Simulation summary

Compound, Space group, Method, Result, experiment
FeF3 (iron(III) fluoride), P6_322, r²SCAN+U, density 3.98 g/cm³; energy above competing phases 18 meV/atom, FeF3 (R-3c): density = 3.52 g/cm³ (293 K)
CmNiSnH2, P6_3/mmc, r2SCAN meta-GGA, density 10.36 g/cm³; energy above competing phases 16 meV/atom; cohesive energy 3.78 eV/atom; states at Fermi level 0.27 per eV per atom, -
half-Heusler PdMnTe, -, r2SCAN meta-GGA, density 7.61 g/cm³; energy above competing phases 50 meV/atom; cohesive energy 3.66 eV/atom; states at Fermi level 0.02 per eV per atom, -
Ni4ScB, P-6m2, r2SCAN meta-GGA, density 6.97 g/cm³; energy above competing phases 219 meV/atom; cohesive energy 5.05 eV/atom; states at Fermi level 0.73 per eV per atom, -